DFT results

ScAl (Pm-3m, No. 221), unsupported 0.48-nm-thick nanosheet with (110) faces, made, number of atomic layers N = 2 | r2SCAN meta-GGA (remark: this method missed its lab check on elements' work functions) | work function Φ: 3.33 eV
initially bare Ir(100), after adsorbing 0.9 Br per nm², 1.18 nm² cell | rev-vdW-DF2//r2SCAN+rVV10 (remark: r2SCAN+rVV10 missed its lab check on level shifts) | Φ: 5.48 eV | change in work function from the unmodified surface: -0.32 eV
hafnium mononitride (Fm-3m, No. 225), unsupported 1.35-nm-thick nanosheet with (100) faces, made, number of atomic layers N = 6 | RPBE on rescaled r2SCAN geometries (remark: this method missed its lab check on elements' work functions) | work function Φ: 2.08 eV
H adsorbed on clean ZrN(100), coverage 1.2 nm⁻², periodic surface cell, 0.84 nm² in area | RPBE//r2SCAN+rVV10 | Φ: 2.96 eV | change in work function from the unmodified surface: 0.84 eV
initially clean Au(111) after adsorption of 1.1 Cl atoms per nm², periodic surface cell, 0.87 nm² in area | RPBE//r2SCAN+rVV10 (remark: r2SCAN+rVV10 missed its lab check on level shifts) | Φ: 5.17 eV | change in work function from the unmodified surface: 0.17 eV
titanium disilicide (Fddd, No. 70), unsupported 1.24-nm-thick nanosheet with (010) faces, made, ordered fluorine adatoms on the upper surface at 4.9 per nm², 18 atomic planes, both surfaces ending in silicon and cut 0.72 Å above the nearest underlying titanium plane, axes a, b, c in order of increasing length | RPBE on rescaled r2SCAN geometries (remark: this method missed its lab check on elements' work functions) | WF (avg. of top and bottom faces): 5.01 eV
AlF adlayer on Al-terminated D0_23 ZrAl3(110), slab area 1.47 × 10⁻¹⁴ cm² per cell | rev-vdW-DF2 | work function Φ at 0.7 nm⁻²: 4.53 eV | average net Bader charge on each adsorbate at 0.7 nm^-2: -0.21 e | work function Φ at 10.2 nm⁻²: 4.63 eV | work function Φ at 12.2 nm⁻²: 4.73 eV | work function Φ at 12.9 nm⁻²: 4.76 eV | work function Φ at 13.6 nm⁻²: 5.01 eV
initially bare Rh(111), after adsorbing 24.1 F per nm², 0.75 nm² cell | r2SCAN+rVV10 (remark: a rebuilt layer, which a real surface needn't reach; r2SCAN+rVV10's magnetism here may be an artefact; this method missed its lab check on level shifts) | Φ: 8.41 eV | change in work function from the unmodified surface: 3.17 eV